{"formula": "monoclinic YSc2In3TeS5", "sg": "Cm", "xc": "MACE-MPA-0 (machine-learned potential)", "volume [Å³ per atom]": 26.9}
{"formula": "monoclinic CuBrCl", "sg": "P21/m", "xc": "r²SCAN+D3(BJ)", "remark": "doubtful", "bulk modulus [GPa]": 20}
{"formula": "CsNbO3", "sg": "R3m", "xc": "HSE", "computed band gap [eV]": 4.62}
{"formula": "tetragonal HfZr2Al", "sg": "P4/mmm", "xc": "GGA-PBEsol", "density of states within about 0.2 eV of the Fermi level [states/eV per atom]": 0.720, "shear modulus (Hill average) [GPa]": 61.96, "Young's modulus (Hill average) [GPa]": 156.4, "elastic constant C11 [GPa]": 163.0, "elastic constant C12 [GPa]": 79.82, "elastic constant C13 [GPa]": 84.36}